DFT results

Crystal  Space group  System  Theory  Remark  Result
HCN adsorbed on Si-terminated ZrSi2(021) (axes c < a < b)  -  -  optB88-vdW//rev-vdW-DF2  the same calculation in rev-vdW-DF2 missed its lab check on binding energies  harmonic free energy of adsorption at 10 Pa (200 °C) -0.52 eV; harmonic free energy of adsorption at 10 Pa (300 °C) -0.26 eV; harmonic free energy of adsorption at 10 Pa (400 °C) 0.00 eV
zincblende GeSi  -  Pb_Si, modeled as ordered, uncharged defect  GGA-PBEsol  -  distance from Pb to Ge (the 4 nearest Ge) 2.62 Å; stretching force constant between Pb and Ge (the 4 nearest Ge) 7.3 eV/Å²
Ru at the Σ5 (210)[001] symmetric tilt grain boundary of Ir (fcc)  -  Ir-site substitution, solute areal density 6.05 nm⁻²  PBEsol + Landauer transport  the same calculation in r2SCAN missed its lab check on pure metals' clean boundaries; the solute hardly binds there; the solute's site lies off the boundary plane; may not be converged  specific resistance added to the clean boundary's 0.119 fΩ m²; specific resistance 0.567 fΩ m²; mean electron reflection probability 53.9 %; Landauer conductance per area 0.9512 ×10¹⁵ S/m²
Cl-terminated Si(111) (one Cl per top-layer Si atom)  -  C atom (in C2H6Al; bonded to 3 H and Al; one of 2 alike) of reacted AlMe3 (split into C2H6AlCl (with Cl from the slab, with no bond to the surface) and CH3 (on Si)), surface concentration Γ = 0.87 nm⁻²  r2SCAN on r2SCAN+rVV10 geometries  other products may be lower  Bader charge of C (ground state) -0.72 e; Bader charge of C (with the core hole, counting its charge) -1.38 e; adsorbate's gain of Bader electrons with the core hole (which overstates the charge transfer) 0.14
α-cristobalite-type SiO₂(101) with 4.9 CH₃/nm² attached to surface silicon atoms  -  surface C atom (bonded to 3 H, and to N of the adsorbate; 1.1 Å above the adsorbate-free surface's top heavy atom) beside reacted NF3 (split into CH3F2N (with CH3 from the slab, with no bond to the surface) and F (on Si)), surface concentration Γ = 0.61 nm⁻²  r2SCAN+rVV10  other products may be lower  bond length C-H 1.09 Å; bond length C-N (to the adsorbate) 1.46 Å
cyclo[C(C(CH)(CH₃))CHCHC(CH₃)CHCH](ads) + O(ads) → cyclo[C(C(C)(CH₃))CHCHC(CH₃)CHCH](ads) + OH(ads) on Ru(0001)  -  -  RPBE//rev-vdW-DF2  -  activation barrier from the separately adsorbed reactants 1.48 eV
an isolated pair of neutral Cd and Cs atoms  -  lowest electronic state found, spin-unrestricted  scalar-relativistic PBE0  unlike r2SCAN's  net number of unpaired spins (0.5 Å apart) 1
transformation of SiF(SiH₃)₃ plus H₂O₂ into SiF(SiH₃)₂(OSiH₃) plus H₂O under aqueous conditions  -  1 M undissociated species in pure water, implicit solvent only  DLPNO-CCSD(T)/CBS//B3LYP-D4 plus ωB97M-V/SMD solvation  checked against only a few measurements  Gibbs energy of reaction at 25 °C -526.7 kJ/mol
displacement of 2 H₂O from aqueous [Ru(H₂O)₆]³⁺ by one C₂H₆O₇P₂²⁻ ion to form [Ru(C₂H₆O₇P₂)(H₂O)₄]⁺  -  ligand, in any protonation state: 1-hydroxyethane-1,1-diphosphonate  r2SCAN-D4/SMD//B3LYP-D4 with no outer waters  the same calculation in ωB97M-V/SMD missed its lab check; the method's mean absolute error on like measurements is 8.8 log units  log10 of the binding constant at 25 °C 27.2
Hf₀.₅Zr₀.₅O₂:Gd (Pca2₁, 6.25% cation-site substitution, 1.56% of O sites vacant for charge balance)  -  film orientation (111), biaxial strain +3%, alloy model: one Hf₁₅Zr₁₅Gd₂O₆₃ SQS, domain state: single, tensor axes: 1 = long axis, 3 = P direction from the fluorite reference  r²SCAN  not checked against measurements; the polar phase is strongly distorted  elastic constant C11 160 GPa; elastic constant C22 319 GPa; elastic constant C33 331 GPa; elastic constant C23 77 GPa; elastic constant C13 19 GPa; elastic constant C12 31 GPa
HfBr₂ adsorbed on HfN(100) exposing both Hf and N atoms  -  -  rev-vdW-DF2  this method missed its lab check  formation energy (against Hf(s), HBr(g) and H2(g)) -4.29 eV
gaseous MgF  -  name: magnesium monofluoride  ωB97X-D3(BJ)  -  Hirshfeld charge on the Mg atom 0.46 e; Hirshfeld charge on the F atom -0.46 e; Hirshfeld spin population on the Mg atom 0.96; Hirshfeld spin population on the F atom 0.04
decomposition of surface-bound SiBr₂(CH₃)₂ to surface-bound SiBr(CH₃)₂ and bromine adatom on Mo(110)  -  -  harmonic transition-state theory on r2SCAN+rVV10//rev-vdW-DF2  the same calculation in rev-vdW-DF2 missed its lab check on barriers; the barrier may be too low, as DFT didn't follow the whole path  log10 of the forward rate constant in s⁻¹ (200 °C) 10.5; log10 of the forward rate constant in s⁻¹ (300 °C) 10.9; log10 of the forward rate constant in s⁻¹ (400 °C) 11.1; log10 of the backward rate constant in s⁻¹ (300 °C, per site at unit coverages) 8.2; log10 of the reaction probability per collision from the gas (300 °C) 0.0
amorphous InGaZnO4 (cooled at 270 K/ps)  -  O atom (bonded to 2 Ga and 2 Zn; 2.66 Å from the defect) at an O vacancy holding one H (charge -1; as H on metal; the missing O was bonded to 1 In and 3 Zn; nearest metals In at 1.6 Å, In at 1.8 Å, Zn at 2.0 Å, Zn at 3.6 Å and In at 3.9 Å)  HSE06 on r2SCAN geometries  such values missed their lab check; a learned potential made the glass; metals trap two of the electrons, and in HSE06 such forms are almost never as stable as charge +1; includes a lasting rearrangement of the glass; the sign means little, as η is near 1  quadrupole coupling C_Q of ¹⁷O -2.72 MHz
neutral Ar atom interacting with a neutral Ga atom in vacuum  -  zero of energy at infinitely separated atoms, lowest electronic state obtained  scalar-relativistic ωB97M-V  not checked against measurements  interaction energy (1.8 Å apart) 4.628 eV; interaction energy (2 Å apart) 2.377 eV; interaction energy (2.2 Å apart) 1.232 eV; interaction energy (2.4 Å apart) 0.626 eV; interaction energy (2.6 Å apart) 0.301 eV; interaction energy (2.8 Å apart) 0.129 eV
OH-terminated amorphous HfO₂ (6.7 OH nm⁻²)  -  (cyclopentadienyl)tris(dimethylamido)hafnium adsorbed on a full inhibitor layer of 1,3-dimethylimidazol-2-ylidene (bound by IMe + H* → C5H9N2*; 0.8 per nm²), 1.19 nm² surface unit cell, gas-phase pressure of 10 Pa  transition-state theory on rev-vdW-DF2//r2SCAN+rVV10  not checked against measurements; it binds more strongly between the inhibitors; one patch of a glass that a learned potential made; with estimated vibrations  log10 of the equilibrium fractional coverage by the intact molecule, ignoring reactions (250 °C) -10.6
the gas-phase dissociative electron attachment e⁻ + CaI2 → CaI⁻ + I  -  -  B2GP-PLYP-D3(BJ)//ωB97X-D3(BJ)  not checked against measurements  thermochemical threshold energy at 0 K 2.26 eV
zircon-type ZrSiO₄  -  V_Si, charge -1, spin 1/2, about C1 symmetry, nucleus: Zr with 8 O at 1.95 to 2.37 Å, 4.3 Å from the atom with the most spin  HSE  the state is in doubt  quadrupole coupling eQVzz/h of ⁹¹Zr -44.3 MHz; field-gradient asymmetry η 0.55; net spin on the atom (in its Voronoi cell) 0.002 electrons; net s spin on the atom (in its PAW sphere) 0.001 electrons; net d spin on the atom (in its PAW sphere) 0.002 electrons
amorphous multicomponent oxide with In, Ga and Zn cations in a mole ratio of 1:3:2  -  Zn atom (bonded to 4 O; 3.68 Å from the defect) at an O vacancy (charge 0; the missing O was bonded to 2 In and 1 Ga; nearest metals Ga at 1.6 Å, In at 1.7 Å, In at 2.2 Å, Zn at 2.7 Å and Ga at 2.7 Å)  r²SCAN  not checked against measurements; a learned potential made the glass; with the core hole its sign may differ  initial-state Zn 1s binding-energy shift (relative to its element's mean in the defect-free film) -0.65 eV; initial-state Zn 1s binding-energy shift (relative to the same atom without the defect) -0.48 eV
gaseous SiMe3(CF3)  -  name: trimethyl(trifluoromethyl)silane  ωB97M-V without VV10//ωB97X-D3(BJ)  -  dipole moment 3.16 D
(001)-oriented InP (2×2 surface, H-covered)  -  reaction Si2H6(g) + H* → SiH3* + SiH4(g) (exchange with a surface group; the molecule's Si atom bonds to the surface group's H atom, and the rest of the molecule stays on the surface) at a surface P atom, one H on each dimer, 1.39 nm² cell  transition-state theory on HSE06-D3(BJ)//r2SCAN+rVV10  not checked against measurements  log10 of the rate of crossing the barrier in s⁻¹ (from the gas at 1 Torr, per free site, 400 °C) -6.9; log10 of the rate of crossing the barrier in s⁻¹ (from the gas at 1 Torr, per free site, 550 °C) -5.2; log10 of the rate of crossing the barrier in s⁻¹ (from the gas at 1 Torr, per free site, 700 °C) -3.9; log10 of the rate constant of crossing the barrier in s⁻¹ (from the adsorbed state, 400 °C) -1.4; log10 of the rate constant of crossing the barrier in s⁻¹ (from the adsorbed state, 550 °C) 1.1; log10 of the rate constant of crossing the barrier in s⁻¹ (from the adsorbed state, 700 °C) 2.8
AlH₃(N(CH₃)₃) on Co(0001)  -  -  detailed balance with unit sticking on RPBE//rev-vdW-DF2  the same calculation in rev-vdW-DF2 missed its lab check on binding energies  log10 of the desorption rate constant in s⁻¹ (200 °C) -0.3; log10 of the desorption rate constant in s⁻¹ (300 °C) 2.7; log10 of the desorption rate constant in s⁻¹ (400 °C) 4.8
cobalt disilicide  #225  fluorite-type structure, in uniaxial strain normal to (100), lateral lattice held  r²SCAN  run without spin, though a magnetic state lies lower at the highest stress; past the first instability in r2SCAN  volume change (at 45% tensile strain) 45.0 %; volume change (at 48% tensile strain) 48.0 %; volume change (at 51% tensile strain) 51.0 %; volume change (at 54% tensile strain) 54.0 %; volume change (at 57% tensile strain) 57.0 %; volume change (at 60% tensile strain) 60.0 %
OH-terminated amorphous Al₂O₃ (7.2 OH nm⁻²)  -  inhibitor layer of iodoethane (bound by EtI + H* → C2H5* + HI), slab cell with a surface area of 1.11 nm²  rev-vdW-DF2//r2SCAN+rVV10  r2SCAN+rVV10 missed its lab check on layers' densities and losses; one patch of a glass that a learned potential made; the full layer is unfavourable at 200 °C and 100 Pa; the slab has a lower form  saturation coverage (until sites run out or further molecules gain over 0.6 eV less than the first) 4.5 molecules per nm²
gaseous ScCp2⁺  -  singlet, cation of: bis(cyclopentadienyl)scandium  ωB97X-D3(BJ)  -  Hirshfeld charge on the Sc atom 0.68 e; Hirshfeld charge on each cyclopentadienyl ligand 0.16 e
one Zr atom on a free-standing trigonal-prismatic (1H) MoS₂ monolayer with two adjacent S top-bottom pairs missing  -  at its adsorption site  r2SCAN+rVV10  this method missed its lab check  distance from the sheet's mid-plane 1.91 Å
AlMe2Cl adsorbed on Ge(100)-(2×1), with one OH and one H on each dimer, and every OH on the same side of the row  -  intact molecule, surface coverage 0.78 nm^-2  RPBE-D3//r2SCAN+rVV10  not checked against measurements; counts from the monomer, though the vapour can be largely dimers  adsorption energy (negative if bound) -1.60 eV
amorphous indium gallium oxide with an atomic In:Ga ratio of 2:1  -  O atom (bonded to 1 In and 2 Ga; 2.89 Å from the defect) at an O vacancy (charge +2; the missing O was bonded to 1 In and 2 Ga; nearest metals Ga at 2.1 Å, In at 2.4 Å, Ga at 2.6 Å, In at 3.3 Å and In at 3.3 Å)  r²SCAN  such values missed their lab check; a learned potential made the glass; the sign means little, as η is near 1  quadrupole coupling C_Q of ¹⁷O -4.47 MHz; field-gradient asymmetry η 0.98
Cr3Si-type Nb₃Si  -  DFT-r2SCAN optimised crystal structure  r2SCAN + SOC  the lattice has imaginary phonons at 295 K in one or more functionals  product ρλ of resistivity and mean free path (constant mean free path) 9.61 ×10⁻¹⁶ Ω m²
bare tungsten(110)  -  reaction Ru(C6H6)(chd) → C12H13Ru* + H* (by C-H scission; Ru(C6H6)(chd) = (benzene)(1,3-cyclohexadiene)ruthenium), slab cell with a surface area of 1.13 nm²  rev-vdW-DF2//r2SCAN+rVV10  not checked against measurements  reaction energy (from the separated reactants to the adsorbed products, with the surface annealed) -5.14 eV
silicon oxycarbide (amorphous, 9 at% C, 0 at% H, model formula Si₄₂C₁₀O₆₄)  -  reaction Si-O + NH3 → Si-NH2 + H-O of one molecule with one Si-O bond, in the transition-state structure for one 1.67 Å bond of the attacked SiO4 unit, selected for a low-energy TS, the leaving O bridging 2 Si at an angle of 158°  r2SCAN+rVV10  the glass is a bond-switching model  Bader charge of the attacked Si 3.23 e; Bader charge of the leaving O -1.56 e; Bader charge of the molecule's N -1.46 e; Bader charge of the transferred H 0.55 e
zinc-blende ZnSe  F-43m  interstitial Ta  HSE  a lower state may be missing; this method missed its lab check on levels  zero phonon line (electron capture at charge +3) 2.02 eV; relaxation energy (electron capture at charge +3) 0.22 eV; mean phonon energy (electron capture at charge +3) 24 meV; lower bound on the Huang Rhys factor (electron capture at charge +3) 9.3; classical barrier to nonradiative capture (electron capture at charge +3) 3.65 eV; emission peak if radiative (electron capture at charge +3) 1.80 eV